* CHF3 adsorbed on bare InP(110), coverage 0.68 per nm², intact: RPBE-D3//r²SCAN+rVV10 (remark: the same calculation in r2SCAN+rVV10 missed its lab check) ΔE_ads (negative means binding) -0.19 eV
* NH₂ adsorbed on a bare ZrN(100) slab, adsorbed without dissociation, 0.73/nm²: vdW-DF2 (remark: the same calculation in r2SCAN+rVV10 missed its lab check) ΔE_ads (negative means binding) -3.40 eV
* NO adsorbed on θ-TaN(0001), with a full layer of NH in the places of the next N, coverage 1.12 per nm², intact: r²SCAN+rVV10 (remark: not checked against measurements; an idealized termination; a bond of the surface opens) ΔE_ads (negative means binding) -0.62 eV
* NiCp2 adsorbed on Ni/Si-terminated NiSi(111) precovered with 3.9 I per nm², periodic surface cell of 1.54 square nanometres: optB88-vdW//rev-vdW-DF2 (remark: the same calculation in rev-vdW-DF2 missed its lab check on clean surfaces) binding energy to the surface (negative if bound) -1.50 eV, ΔΔE_ads vs. clean surface (positive = weaker binding) 0.41 eV
* ClF₃ on beta-Si₃N₄ (0001) having 6.0 OH/nm² plus 6.0 NH/nm², adsorbed without dissociation, 0.67/nm²: rev-vdW-DF2//r²SCAN+rVV10 (remark: not checked against measurements; the surface is metastable, as it has a lower form; at best metastable, as a reacted form is lower in r2SCAN+rVV10) ΔE_ads (negative means binding) -0.61 eV
* Si2H6 adsorbed on hydroxylated β-Ga2O3(010), with 5.8 terminal OH and 5.8 bridging OH per nm², coverage 0.73 per nm², intact: ωB97M-V//r²SCAN+rVV10 (remark: not checked against measurements) ΔE_ads (negative means binding) -0.55 eV
* H2 adsorbed on Si-terminated MnP-type RhSi(011) (axes b < a < c) precovered with 8.8 Cl per nm², 1.58 nm² cell: r²SCAN+rVV10//rev-vdW-DF2 (remark: the same calculation in rev-vdW-DF2 missed its lab check on clean surfaces) binding energy to the surface (negative if bound) -0.22 eV
* atomic I adsorbed on Si-terminated C54-TiSi2(111) precovered with 5.9 I per nm², periodic surface cell of 1.36 square nanometres: rev-vdW-DF2 (remark: this method missed its lab check on clean surfaces; the surface itself rearranges; the layer has a lower arrangement that the search missed) binding energy to the surface (negative if bound) -2.18 eV, ΔΔE_ads vs. clean surface (positive = weaker binding) 0.28 eV
* Ti(CH₃)Cl₃/Cl-covered γ-TiAl(110) (Al-terminated, 8.8 Cl/nm²), periodic surface cell of 1.37 square nanometres: RPBE//rev-vdW-DF2 (remark: the same calculation in rev-vdW-DF2 missed its lab check on clean surfaces; the surface itself rearranges; the layer rearranges into a lower form than its reference; an adsorbed state may be short-lived; the search may have missed a lower arrangement of the layer; may include a further rebuilding of the surface; the layer is metastable) binding energy to the surface (negative if bound) 0.43 eV
* Si₃H₈ adsorbed on the PF₃-precovered Si-terminated Mo₃Si(110) surface (3.7 PF₃/nm²), periodic surface cell of 1.35 square nanometres: r²SCAN+rVV10//rev-vdW-DF2 (remark: the same calculation in rev-vdW-DF2 missed its lab check on clean surfaces; the layer rearranges into a higher form than its reference, and a lower one may exist) binding energy to the surface (negative if bound) -1.57 eV
* cyclo-C(CH₃)CH₂CH₂CH₂CH adsorbed on Ir(100): r²SCAN+rVV10//rev-vdW-DF2 (remark: the same calculation in rev-vdW-DF2 missed its lab check) binding energy to the surface (negative if bound) -2.13 eV, formation energy relative to CH₄(g) and H₂(g) 3.82 eV
* SiCl3F adsorbed on Si-terminated HfSi(210) (axes b < c < a): r²SCAN+rVV10//rev-vdW-DF2 (remark: the same calculation in rev-vdW-DF2 missed its lab check) binding energy to the surface (negative if bound) -0.65 eV, formation energy with HF(g), SiH₄(g), HCl(g) and H₂(g) as reference species -4.51 eV
* acetic acid adsorbed on AlN(0001), with three F for every four top Al atoms, adsorbed without dissociation, 1.00/nm²: ωB97M-V//r²SCAN+rVV10 (remark: not checked against measurements; the slab has an unscreened polarization field; a bond of the surface opens) ΔE_ads (negative means binding) -2.95 eV
* Mo((CH3)3CN)2(N(CH3)2)2 adsorbed on Si-terminated tetragonal MoSi2(112) precovered with 4.8 H per nm², periodic surface cell of 1.65 square nanometres: r²SCAN+rVV10//rev-vdW-DF2 (remark: the same calculation in rev-vdW-DF2 missed its lab check on clean surfaces) binding energy to the surface (negative if bound) -3.25 eV, ΔΔE_ads vs. clean surface (positive = weaker binding) 0.21 eV
* H2O adsorbed on Rh(211) precovered with 1.7 (MeCp) per nm², 1.78 nm² cell: optB88-vdW//rev-vdW-DF2 (remark: the same calculation in rev-vdW-DF2 missed its lab check on clean surfaces; the layer rearranges into a lower form than its reference) binding energy to the surface (negative if bound) -0.56 eV
* SiH₂Cl₂ on hydroxyl-covered α-Al₂O₃ (1-102) with μ1-OH and bridging OH densities of 4.1 and 4.1 nm⁻², respectively, adsorbed without dissociation, 0.82/nm²: ωB97M-V//r²SCAN+rVV10 (remark: not checked against measurements; at best metastable, as a reacted form is lower in r2SCAN+rVV10) ΔE_ads (negative means binding) -1.72 eV
* SiH₂Cl₂ bound to hydroxylated monoclinic ZrO₂(001), areal density of bridging OH 7.5/nm², adsorbed without dissociation, 0.93/nm²: HSE06-D3//r²SCAN+rVV10 (remark: not checked against measurements; partly dissociated, with a bond stretched by over 18%) ΔE_ads (negative means binding) -2.05 eV
* SiCl₄* on Si-terminated PtSi(011) (b < a < c) at a preadsorbed Pt coverage of 10.1 nm⁻², periodic surface cell of 1.58 square nanometres: rev-vdW-DF2 (remark: this method missed its lab check on clean surfaces) binding energy to the surface (negative if bound) -0.61 eV
* SiH(NMe2)3 adsorbed on bare MgO(100), adsorbed without dissociation, 0.71/nm²: r²SCAN+rVV10 (remark: not checked against measurements) ΔE_ads (negative means binding) -0.89 eV
* Cl_ad on the Si-terminated NiSi₂(111) slab already carrying 7.8 H adatoms per nm², periodic surface cell of 1.15 square nanometres: rev-vdW-DF2 (remark: this method missed its lab check on clean surfaces) binding energy to the surface (negative if bound) -3.12 eV, ΔΔE_ads vs. clean surface (positive = weaker binding) 0.45 eV
* AlH3(N(CH3)3) adsorbed on Al-terminated Al3Ti(110) precovered with 15.0 F per nm², periodic surface cell of 1.4 square nanometres: RPBE//rev-vdW-DF2 (remark: the same calculation in rev-vdW-DF2 missed its lab check on clean surfaces; the surface itself rearranges; the layer rearranges into a lower form than its reference; an adsorbed state may be short-lived; it may split as it lands; may include a further rebuilding of the surface) binding energy to the surface (negative if bound) -0.21 eV
* AlCl₃ adsorbed on (110)-oriented, Al/Ir-terminated IrAl after prior adsorption of 2.9 PF₃ per nm², periodic surface cell of 1.02 square nanometres: rev-vdW-DF2 (remark: this method missed its lab check on clean surfaces) binding energy to the surface (negative if bound) -2.06 eV, ΔΔE_ads vs. clean surface (positive = weaker binding) 0.02 eV
* ZrCl₄ adsorbate on Si(111) with a complete Si–F termination layer, adsorbed without dissociation, 0.87/nm²: ωB97M-V//r²SCAN+rVV10 (remark: not checked against measurements; an idealized termination; at best metastable, as a reacted form is lower in r2SCAN+rVV10) ΔE_ads (negative means binding) -0.39 eV
* CH₂CNH on Pt(111): r²SCAN+rVV10//rev-vdW-DF2 (remark: the same calculation in rev-vdW-DF2 missed its lab check) binding energy to the surface (negative if bound) -2.44 eV, E_form (ref. CH₄(g), NH₃(g), H₂(g)) 2.33 eV